DFT results

We ran ωB97X-D3(BJ) on gaseous GeCl3(OSiMe3) (name: trichloro(trimethylsiloxy)germane) and found that its shortest Ge-Cl distance (center to ligand) is 2.109 Å, its longest Ge-Cl distance (center to ligand) is 2.123 Å, its Ge-O distance is 1.720 Å, its smallest Cl-Ge-Cl angle is 108 degrees, its largest Cl-Ge-Cl angle is 109 degrees and its smallest Cl-Ge-O angle is 109 degrees.

We ran PBE0-D3(BJ) on gaseous GeCl3(OtBu) and found that its shortest Ge-Cl distance (centre to ligand) is 2.113 Å, its longest Ge-Cl distance (centre to ligand) is 2.126 Å, its Ge-O distance (centre to ligand) is 1.729 Å, its intrinsic atomic orbital charge on the central Ge is 1.19 e and its Bader charge on the central Ge is 2.13 e.

When gaseous GeCl3I⁻ (doublet, anion of: trichloroiodogermane) is calculated with ωB97X-D3(BJ), the shortest Ge-Cl distance (center to ligand) is 2.218 Å, the longest Ge-Cl distance (center to ligand) is 2.287 Å, the Ge-I distance is 2.793 Å, the Cl-Ge-Cl angle is 101 degrees, the smallest Cl-Ge-I angle is 104 degrees and the largest Cl-Ge-I angle is 141 degrees.

When gaseous GeCl3(acac) (acac: acetylacetonato) is calculated with PBE0-D3(BJ), the shortest Ge-Cl distance (centre to ligand) is 2.139 Å, the longest Ge-Cl distance (centre to ligand) is 2.186 Å, the shortest Ge-O distance (centre to ligand) is 1.850 Å, the longest Ge-O distance (centre to ligand) is 2.009 Å, the intrinsic atomic orbital charge on the central Ge is 1.21 e and the Bader charge on the central Ge is 2.19 e.

When gaseous GeCl3(Me-amd) (name: trichloro(N,N'-dimethylacetamidinato)germane) is calculated with ωB97X-D3(BJ), the shortest Ge-Cl distance (center to ligand) is 2.149 Å, the longest Ge-Cl distance (center to ligand) is 2.190 Å, the shortest Ge-N distance (center to ligand) is 1.898 Å, the longest Ge-N distance (center to ligand) is 2.084 Å, the smallest Cl-Ge-Cl angle is 98 degrees and the largest Cl-Ge-Cl angle is 114 degrees.

When gaseous GeCl3(dmp)⁻ (doublet, anion of: trichloro(3-dimethylaminopropyl)germane) is calculated with ωB97X-D3(BJ), the shortest Ge-Cl distance (center to ligand) is 2.263 Å, the longest Ge-Cl distance (center to ligand) is 2.422 Å, the Ge-C distance (center to ligand) is 1.979 Å, the Ge-N distance is 2.775 Å, the smallest C-Ge-Cl angle is 96 degrees and the largest C-Ge-Cl angle is 99 degrees.

When gaseous GeCl3(OEt)⁻ (doublet, anion of: trichloro(ethoxy)germane) is calculated with ωB97X-D3(BJ), the shortest Ge-Cl distance (center to ligand) is 2.242 Å, the longest Ge-Cl distance (center to ligand) is 2.383 Å, the Ge-O distance is 1.793 Å, the smallest Cl-Ge-Cl angle is 101 degrees, the largest Cl-Ge-Cl angle is 150 degrees and the smallest Cl-Ge-O angle is 95 degrees.

When gaseous GeCl3(OEt) is calculated with PBE0-D3(BJ), the shortest Ge-Cl distance (centre to ligand) is 2.106 Å, the longest Ge-Cl distance (centre to ligand) is 2.125 Å, the Ge-O distance (centre to ligand) is 1.736 Å, the intrinsic atomic orbital charge on the central Ge is 1.20 e and the Bader charge on the central Ge is 2.12 e.

We ran PBE0-D3(BJ) on gaseous GeCl3(NHMe) and found that its shortest Ge-Cl distance (centre to ligand) is 2.123 Å, its longest Ge-Cl distance (centre to ligand) is 2.141 Å, its Ge-N distance (centre to ligand) is 1.794 Å, its intrinsic atomic orbital charge on the central Ge is 1.12 e and its Bader charge on the central Ge is 2.04 e.

We ran ωB97X-D3(BJ) on gaseous GeCl3(OEt)⁺ (doublet, cation of: trichloro(ethoxy)germane) (remark: the ion is at best metastable) and found that its shortest Ge-Cl distance (center to ligand) is 2.073 Å, its longest Ge-Cl distance (center to ligand) is 2.084 Å, its Ge-O distance is 1.910 Å, its smallest Cl-Ge-Cl angle is 114 degrees, its largest Cl-Ge-Cl angle is 117 degrees and its smallest Cl-Ge-O angle is 101 degrees.

When gaseous GeCl3(OtBu)⁻ (doublet, anion of: (tert-butoxy)trichlorogermane) is calculated with ωB97X-D3(BJ), the shortest Ge-Cl distance (center to ligand) is 2.210 Å, the longest Ge-Cl distance (center to ligand) is 2.384 Å, the Ge-O distance is 1.791 Å, the smallest Cl-Ge-Cl angle is 102 degrees, the largest Cl-Ge-Cl angle is 148 degrees and the smallest Cl-Ge-O angle is 98 degrees.

When gaseous GeCl3(Me-amd)⁻ (doublet, anion of: trichloro(N,N'-dimethylacetamidinato)germane) is calculated with ωB97X-D3(BJ), the shortest Ge-Cl distance (center to ligand) is 2.301 Å, the longest Ge-Cl distance (center to ligand) is 2.392 Å, the shortest Ge-N distance (center to ligand) is 1.929 Å, the longest Ge-N distance (center to ligand) is 2.304 Å, the smallest Cl-Ge-Cl angle is 97 degrees and the largest Cl-Ge-Cl angle is 161 degrees.